Computed values

a (11-20)-oriented Zn2ScSbO6 surface [R3, No. 146] was studied in r2SCAN, where its surface energy σ equals 1.52 J/m^2.